Calculated properties

cubic Ba<sub>2</sub>NbO<sub>6</sub>Zr [Fm-3m], niobium-site antimony, 1 in every 4 substituted by r2SCAN (remark: doubtful: it includes the strain energy of another functional's geometry) → substitution energy E<sub>sub</sub> 4.61 eV
MoP [P3m1], Se substituting for P, 1 in 18 by PET-MAD-S 1.6 (machine-learned potential) → substitution energy E<sub>sub</sub> 1.50 eV
rhombohedral GaIn<sub>3</sub>O<sub>6</sub> [R3], indium-site tin (site 3 of 3), 1 in every 12 substituted by LDA (remark: doubtful: it includes the strain energy of another functional's geometry) → substitution energy E<sub>sub</sub> 0.40 eV
rutile-type O<sub>2</sub>Zr [P4<sub>2</sub>/mnm], zirconium-site hafnium, 1 in every 8 substituted by PBE (remark: doubtful: it includes the strain energy of another functional's geometry) → substitution energy E<sub>sub</sub> -0.24 eV
anatase-type SnO2 [I41/amd], Nb substituting for Sn, 1 in 10 by MACE-MPA-0 (machine-learned potential) → substitution energy E<sub>sub</sub> -2.65 eV
monoclinic Cd<sub>5</sub>Se<sub>4</sub>Te [Cm], cadmium-site silver (next to 4 Se), 1 in every 15 substituted by PET-OMat-S (machine-learned potential) → substitution energy E<sub>sub</sub> 1.30 eV
BSb [F-43m], Zn substituting for B, 1 in 27 by LDA → substitution energy E<sub>sub</sub> 0.80 eV
SnSi4C5 [P3m1], B substituting for C (site 3 of 5), 1 in 20 by PBE (remark: doubtful: it includes the strain energy of another functional's geometry) → substitution energy E<sub>sub</sub> 1.67 eV
tetragonal O<sub>4</sub>Sb<sub>2</sub>Zn [P4<sub>2</sub>/mbc], zinc-site copper, 1 in every 4 substituted by revPBE+D3(BJ) → substitution energy E<sub>sub</sub> 2.54 eV
orthorhombic CuNa<sub>2</sub>P [Cmcm], phosphorus-site carbon, 1 in every 8 substituted by AM05 (remark: doubtful: it includes the strain energy of another functional's geometry) → substitution energy E<sub>sub</sub> 4.32 eV
MgZnO2 [P4/mmm], N substituting for O (next to 4 Mg and 2 Zn), 1 in 16 by PBEsol (remark: doubtful) → substitution energy E<sub>sub</sub> 5.14 eV
LaTaO4 [Cmc21], N substituting for O (site 3 of 4), 1 in 16 by PBEsol (remark: doubtful: it includes the strain energy of another functional's geometry) → substitution energy E<sub>sub</sub> 5.61 eV
HfPtS2Se2 [Pm], Br substituting for Se (next to 2 Hf and 1 Pt), 1 in 8 by LAK (remark: doubtful: it includes the strain energy of another functional's geometry) → substitution energy E<sub>sub</sub> -0.38 eV
cubic C [Fd-3m], aluminum substitutional, 1 in every 54 substituted by r2SCAN → substitution energy E<sub>sub</sub> 7.66 eV
monoclinic CuInO<sub>2</sub> [C2/m], copper-site zinc, +0.75% (11-20) epitaxial strain, dopant fraction 1/9 by r2SCAN → substitution energy E<sub>sub</sub> -0.08 eV
trigonal Mo<sub>4</sub>S<sub>3</sub>Se<sub>2</sub>Te<sub>3</sub> [P3m1], molybdenum-site rhenium (site 2 of 4), 1 in every 12 substituted by LDA (remark: doubtful: it includes the strain energy of another functional's geometry) → substitution energy E<sub>sub</sub> 1.27 eV
cubic Si<sub>7</sub>Sn [P-43m], silicon-site bismuth (next to 4 Si), 1 in every 28 substituted by optB88-vdW (remark: doubtful: it includes the strain energy of another functional's geometry) → substitution energy E<sub>sub</sub> 1.49 eV
tetragonal SSeZn<sub>2</sub> [P-4m2], selenium-site phosphorus, -0.8% (001) epitaxial strain, dopant fraction 1/8 by PBE+D3 (remark: doubtful: it includes the strain energy of another functional's geometry) → substitution energy E<sub>sub</sub> 1.84 eV
hexagonal Mg<sub>3</sub>S<sub>4</sub>Zn [P-6m2], zinc-site aluminum, 1 in every 4 substituted by PBE (remark: doubtful: it includes the strain energy of another functional's geometry) → substitution energy E<sub>sub</sub> 0.36 eV
antifluorite Ir<sub>2</sub>P, phosphorus-site tellurium, 1 in every 8 substituted by rSCAN (remark: doubtful: it includes the strain energy of another functional's geometry) → substitution energy E<sub>sub</sub> 3.05 eV
In5GaP6 [Pm], Cd substituting for In (site 1 of 5), 1 in 10 by LDA → substitution energy E<sub>sub</sub> 0.94 eV
tetragonal Ge<sub>2</sub>SiSn [P-4m2], germanium-site arsenic, 1 in every 16 substituted by SevenNet-0 (machine-learned potential) → substitution energy E<sub>sub</sub> 0.02 eV
monoclinic LaLuO<sub>8</sub>Ta<sub>2</sub> [C2], tantalum-site niobium (site 1 of 2), 1 in every 4 substituted by SevenNet-0 (machine-learned potential) → substitution energy E<sub>sub</sub> 0.98 eV
orthorhombic CdSSeZn [I2<sub>1</sub>2<sub>1</sub>2<sub>1</sub>], sulfur-site bromine, 1 in every 8 substituted by PBE → substitution energy E<sub>sub</sub> 0.91 eV